[r²SCAN+rVV10] Ag1 Ba1 Cl1 O2 (Fmmm): shear modulus = 17 GPa, Young's modulus = 47 GPa
[DFT-r2SCAN] Gd2MgGe2 (P4/mbm): shear modulus = 57 GPa, Young's modulus = 137 GPa
[r²SCAN+rVV10] bismuth sesquioxide (Fd-3m): shear modulus = 22 GPa, Young's modulus = 55 GPa; vs experimental value: Bi2O3 (β (tetragonal)): Young's modulus 90 GPa (490 nm film on fused quartz, (021) oriented, nanoindentation)
[DFT-r2SCAN] Be2 Zr1 (Fd-3m): shear modulus = 90 GPa, Young's modulus = 212 GPa
[r²SCAN+rVV10] Ni2 Te1 (P4/nmm): shear modulus = 41 GPa, Young's modulus = 112 GPa
[r²SCAN+rVV10] Mo2 Na1 O4 (P-1): shear modulus = 43 GPa, Young's modulus = 112 GPa
[DFT-r2SCAN] LiScGe2O6 (Pmc21): shear modulus = 113 GPa, Young's modulus = 285 GPa
[DFT-r2SCAN] Ga1 Sn1 Sr1 (P6_3/mmc): shear modulus = 30 GPa, Young's modulus = 74 GPa